Computed values

- a-Se₈₀Ge₂₀: DFT-r2SCAN (remark: a learned potential made the glass) zero-frequency dielectric constant 7.44
- a-Al₀.₅Si₀.₂₈Y₀.₁₂B₀.₁O₀.₆₆N₀.₆₆: r2SCAN+rVV10 (remark: a learned potential made the glass) mass density 3.310 g/cc, elastic modulus 170 GPa, average cation coordination number 4.33, average bond length d_avg 1.877 Å, ΔE_form -2.18 eV per atom
- amorphous As50Sb7Te43: r2SCAN+rVV10 (remark: a learned potential made the glass) mass density 5.363 g/cc, elastic modulus 21.4 GPa, average CN 2.63, average bond length d_avg 2.642 Å, ΔE_form 0.106 eV per atom
- a-PbO–Nb₂O₅–Bi₂O₃ (66.7 mol% PbO, 20 mol% Nb₂O₅, 13.3 mol% Bi₂O₃): r2SCAN+rVV10 (remark: a learned potential made the glass) mass density 7.202 g/cc, elastic modulus 36.2 GPa, average cation coordination number 5.15, average bond length d_avg 2.248 Å, ΔE_form -1.95 eV per atom
- a-SiO₂–Al₂O₃–Y₂O₃–CaO (62.5 mol% SiO₂, 15 mol% Al₂O₃, 10 mol% Y₂O₃, 12.5 mol% CaO): DFT-r2SCAN (remark: a learned potential made the glass) zero-frequency dielectric constant 7.70
- a-Si₀.₄₅Y₀.₃₁Al₀.₂₄O₁.₀₅N₀.₄₅: r2SCAN+rVV10 (remark: a learned potential made the glass) mass density 3.690 g/cc, elastic modulus 123 GPa, average cation coordination number 4.82, average bond length d_avg 1.986 Å, ΔE_form -2.70 eV per atom
- a-Ge₃₇As₂₂Te₃₀S₁₁ (at.%): r2SCAN with HSE06's shift (remark: a learned potential made the glass) optical constant n at 1550 nm 4.124
- amorphous Si92B8 oxynitride with 18% N: r2SCAN with HSE06's shift (remark: a learned potential made the glass) calculated Tauc band gap 5.42 eV, optical constant n at 633 nm 1.561
- a-Si₀.₅₂Al₀.₃₅Ca₀.₁₃O₀.₆₈N₀.₆₈: r2SCAN+rVV10 (remark: a learned potential made the glass) mass density 2.924 g/cc, elastic modulus 152 GPa, average cation coordination number 4.36, average bond length d_avg 1.895 Å, ΔE_form -2.13 eV per atom
- amorphous Si94La6 oxynitride with 35% N: r2SCAN+rVV10 (remark: a learned potential made the glass) mass density 2.803 g/cc, elastic modulus 117 GPa, average cation coordination number 4.15, average bond length d_avg 1.756 Å, ΔE_form -2.22 eV per atom
- a-SiO₂–Na₂O (87.6 mol% SiO₂, 12.4 mol% Na₂O): r2SCAN+rVV10 (remark: a learned potential made the glass) mass density 2.303 g/cc, elastic modulus 58.6 GPa, average cation coordination number 4.22, average bond length d_avg 1.833 Å, ΔE_form -2.87 eV per atom
- a-C₂₈H₃₇Si₃₅ (2.169 g/cc): DFT-r2SCAN (remark: a learned potential made the glass) zero-frequency dielectric constant 7.94
- a-As₅Sb₂₅Se₇₀ (at.%): DFT-r2SCAN (remark: a learned potential made the glass) zero-frequency dielectric constant 20.5
- amorphous Ge25Te45Se30: r2SCAN+rVV10 (remark: a learned potential made the glass) mass density 4.927 g/cc, elastic modulus 18.3 GPa, average CN 2.55, average bond length d_avg 2.551 Å, ΔE_form -0.0457 eV per atom
- a-SiO₁.₆₆N₀.₂₃: r2SCAN+rVV10 (remark: a learned potential made the glass) mass density 2.327 g/cc, elastic modulus 87.6 GPa, average cation coordination number 3.98, average bond length d_avg 1.637 Å, ΔE_form -2.68 eV per atom
- a-ZnO–WO₃–GeO₂–Ga₂O₃ (53.8 mol% ZnO, 21.5 mol% WO₃, 17.2 mol% GeO₂, 7.5 mol% Ga₂O₃): DFT-r2SCAN (remark: a learned potential made the glass) zero-frequency dielectric constant 12.2
- amorphous As20Se80: DFT-r2SCAN (remark: a learned potential made the glass) zero-frequency dielectric constant 9.56
- a-Ag₁₀Ge₁₇S₇₃ (at.%): r2SCAN with HSE06's shift (remark: a learned potential made the glass) optical constant n at 1550 nm 2.361
- a-As₂₇Sb₂₀Se₅₃ (at.%): r2SCAN+rVV10 (remark: a learned potential made the glass) mass density 4.854 g/cc, elastic modulus 17.2 GPa, average CN 2.51, average bond length d_avg 2.540 Å, ΔE_form -0.0905 eV per atom
- amorphous Si50K26P24 oxide: r2SCAN+rVV10 (remark: a learned potential made the glass) mass density 2.276 g/cc, elastic modulus 34.9 GPa, average cation coordination number 4.70, average bond length d_avg 2.050 Å, ΔE_form -2.70 eV per atom
- amorphous Ta50Ti30La20 oxide: r2SCAN+rVV10 (remark: a learned potential made the glass) mass density 6.675 g/cc, elastic modulus 101 GPa, average cation coordination number 6.13, average bond length d_avg 2.108 Å, ΔE_form -3.28 eV per atom
- amorphous Ti87Bi8Zr5 oxide: r2SCAN with HSE06's shift (remark: a learned potential made the glass) calculated Tauc band gap 3.85 eV, optical constant n at 633 nm 2.450
- a-SiO₂–K₂O–P₂O₅ (72.6 mol% SiO₂, 19.1 mol% K₂O, 8.3 mol% P₂O₅): r2SCAN with HSE06's shift (remark: a learned potential made the glass) calculated Tauc band gap 6.54 eV, optical constant n at 633 nm 1.478
- a-Bi₂O₃–TiO₂ (33.3 mol% Bi₂O₃, 66.7 mol% TiO₂): r2SCAN with HSE06's shift (remark: a learned potential made the glass) calculated Tauc band gap 3.73 eV, optical constant n at 633 nm 2.408
- a-TiO₂-TeO₂ (molar ratio 91:9): DFT-r2SCAN (remark: a learned potential made the glass) zero-frequency dielectric constant 30.0
- amorphous Sb23Ge15Se42Te20: r2SCAN with HSE06's shift (remark: a learned potential made the glass; this method failed a lab check: Tauc gap, between like materials) calculated Tauc band gap 1.10 eV
- a-ZrO₂–Nb₂O₅ (71 mol% ZrO₂, 29 mol% Nb₂O₅): r2SCAN+rVV10 (remark: a learned potential made the glass) mass density 5.158 g/cc, elastic modulus 119 GPa, average cation coordination number 6.34, average bond length d_avg 2.073 Å, ΔE_form -3.28 eV per atom
- amorphous Ge22As19S59: r2SCAN+D3 (remark: a learned potential made the glass) energy of formation per atom -0.191 eV per atom
- a-Si₀.₆₃La₀.₃₇O₁.₁N₀.₄₇: r2SCAN+rVV10 (remark: a learned potential made the glass) mass density 4.329 g/cc, elastic modulus 91.0 GPa, average cation coordination number 5.07, average bond length d_avg 2.109 Å, ΔE_form -2.69 eV per atom
- a-Ta₂O₅–Al₂O₃ (65 mol% Ta₂O₅, 35 mol% Al₂O₃): r2SCAN with HSE06's shift (remark: a learned potential made the glass) calculated Tauc band gap 4.73 eV, optical constant n at 633 nm 1.994
- amorphous Ge20Ag10Se50Te20: r2SCAN with HSE06's shift (remark: a learned potential made the glass) optical constant n at 1550 nm 3.350
- a-Ge₂₁S₇₉ (at.%): r2SCAN+D3 (remark: a learned potential made the glass) energy of formation per atom -0.144 eV per atom